crystal & space group & system & theory & remark & atomic volume [Å3/atom] \\
\hline
rhombohedral ScBiMn2O6 & #146 & +3.6% uniaxial strain along [0001] & PBEsol & - & 11.6 \\
ReMoO6 & P4/mnc & - & MACE-MPA-0 (machine-learned potential) & doubtful: the cells may differ in a second way, such as a distortion that only some of them made, so their differences needn't come from the stated change & 14.0 \\